Computed values

Q: What does DFT-PBEsol give for InGa2 (Fd-3m)?
A: The ΔE_f is 0.05 eV/atom.

Q: What does DFT-r2SCAN give for Li3TaSe2Te2 (Cmm2, #35) (+0.75% uniaxial strain along [010])?
A: The unit-cell edge length a is 8.754 Å, the unit cell dimension b is 9.529 Å, the lattice constant c is 6.445 Å, the theoretical density is 3.799 g/cm³, the average nearest-neighbor distance is 2.530 Å and the minimum distance from Li to its nearest neighbors is 2.595 Å.

Q: What does DFT-HSE06 give for Cs2Sn2Br3Cl2I (Amm2)?
A: The theoretical density is 3.847 g/cm³, the average nearest-neighbor distance is 3.027 Å, the unit-cell edge length a is 5.576 Å, the unit cell dimension b is 12.21 Å, the lattice constant c is 11.92 Å and the avg. NN distance (Cl) is 2.798 Å.

Task: estimate the PET-OMAD-S (machine-learned potential) result for ScPd2Ga2 (P-3m1, #164).
Answer: incompressibility 113 GPa

Q: What does DFT-r2SCAN give for Ba2CuAgCd2S5 (Cm, #8)?
A: The min. optical phonon freq. at Γ (imag. as negative) is 44.74 cm⁻¹.

Q: What does GFN1-xTB (tight binding) give for In8NP7 (P-4m2)?
A: The min. optical phonon freq. at Γ (imag. as negative) is 52.68 cm⁻¹.

Task: estimate the DFT-PBEsol result for ordered Zn1.5Cd0.5AlPN4 (P1, #1).
Answer: computed minimum direct band gap 2.189 eV

Q: What does PET-OMAD-S (machine-learned potential) give for YAgSe2 (C2)?
A: The incompressibility is 60 GPa.

Q: What does DFT-PBEsol give for ZrSiC2 (Pmn2_1, #31)?
A: The computed bandgap energy is 0.00 eV.

Q: What does DFT-PBEsol give for CdO (Cmc2_1, #36)?
A: The unit-cell edge length a is 3.640 Å, the unit cell dimension b is 6.298 Å, the lattice constant c is 5.686 Å, the theoretical density is 6.544 g/cm³, the average nearest-neighbor distance is 2.192 Å and the average distance from O to its 4 nearest neighbors is 2.198 Å.
Measurements on CdO (rock-salt, Fm-3m) find a density of 8.15 g/cm³.

Task: estimate the DFT-HSE06 result for BaPb2Te3 (Immm, #71).
Answer: unit-cell edge length a 4.724 Å, unit cell dimension b 6.713 Å, lattice constant c 14.27 Å, theoretical density 6.860 g/cm³, average nearest-neighbor distance 3.280 Å and average distance from Ba to its 6 nearest neighbors 3.433 Å

Task: estimate the DFT-HSE06 result for AlSiP (P3m1, #156).
Answer: computed minimum direct band gap 2.727 eV

Task: estimate the WC result for Ti2Ag (I4/mmm, #139) (-1.5% uniaxial strain along [001]).
Answer: density of states within about 0.2 eV of the Fermi energy 0.634 states/eV per atom, mean Fermi speed 3.475 10⁵ m/s, E_strained − E_unstrained -0.205 meV/atom and uniaxial tensile stress (negative in compression) -0.532 GPa

Q: What does CAM-B3LYP give for SrGeSb2O8 (C2/m)?
A: The min. optical phonon freq. at Γ (imag. as negative) is -42.67 cm⁻¹.

Q: What does DFT-HSE06 give for Ca6SnSe2S6 (Fm-3m, #225) (remark: without LO-TO splitting)?
A: The highest-frequency Γ mode without LO–TO splitting is 297 cm⁻¹.

Task: estimate the SevenNet-0 (machine-learned potential) result for WTiMo2C4 (Pmm2, #25).
Answer: mean atomic volume 10.5 A^3/atom